DFT results

compound  system  method  remark  result
clean β-Si3N4(0001) surface  C atom (in C2H5Ga; bonded to 2 H, C and Ga) of reacted GaEt3 (split into C2H5Ga (on N) and 2 × C2H5 (on Si)), adsorbed at a surface density of 0.67 × 10¹⁴ per cm²  r2SCAN ΔSCF on r2SCAN+rVV10 geometries  not checked against measurements; the surface is metastable, as it has a lower form; other products may be lower  C 1s XPS binding-energy shift relative to C bonded to 2 H, C and Ga in gas-phase TEG 0.06 eV; initial-state part of the C 1s binding-energy shift relative to C bonded to 2 H, C and Ga in gaseous triethylgallium 1.28 eV; final-state (screening) part of the C 1s shift (relative to C bonded to 2 H, C and Ga in gaseous GaEt3) -1.22 eV
hydroxylated (0001) surface of α-Al2O3 with a bridging OH density of 15.3 nm⁻²  C atom (in C3H8AlO2; bonded to 3 H and C; one of 2 alike) of the adsorbed product of the step O-AlMe(OiPr)* + H2O → O-Al(OH)(OiPr)* + CH4 (earlier: AlMe2(OiPr) monomer binds at O-H and loses Me as CH4), adsorbed at a surface density of 0.73 × 10¹⁴ per cm²  HSE06 ΔSCF on r2SCAN+rVV10 geometries  not checked against measurements; the product may have lower forms  C 1s binding energy shift relative to C bonded to 3 H and C in gas-phase AlMe2(OiPr) -1.67 eV
dried amorphous SiO2 surface with strained, exposed Si and a free OH density of 1.4 nm⁻²  C atom (in C5H7O2; bonded to O and 2 C; one of 2 alike) of reacted acetylacetone (enol) (split into C5H7O2 (on Si) and H (on O)), adsorbed at a surface density of 0.69 × 10¹⁴ per cm²  r2SCAN ΔSCF on r2SCAN+rVV10 geometries  not checked against measurements; one small patch, and a learned potential made the glass; the surface is metastable, as it has a lower form; other products may be lower; less sure, as electrons probably drifted into a level that the hole pulls down  C 1s BE shift vs. C bound to O and 2 C in Hacac vapor, r(C–O) 1.25 Å, r(C–C) 1.43–1.50 Å 0.74 eV; final-state (screening) part of the C 1s shift (relative to C bonded to O and 2 C in gaseous Hacac, C-O 1.25 Å, C-C 1.43 to 1.50 Å) -0.96 eV
amorphous HfO2 with 6.7 OH per nm²  C atom (in C5HF6O2; bonded to O and 2 C; one of 2 alike) of reacted hexafluoroacetylacetone (enol) (split into C5HF6O2 (on Hf) and H (on O)), coverage 0.84 per nm²  PBEsol ΔSCF on r2SCAN+rVV10 geometries  not checked against measurements; one small patch, and a learned potential made the glass; other products may be lower; less sure, as electrons probably drifted into a level that the hole pulls down  core-level C 1s binding-energy shift (relative to C bonded to O and 2 C in gaseous Hhfac, a mean over 2 such atoms) -2.44 eV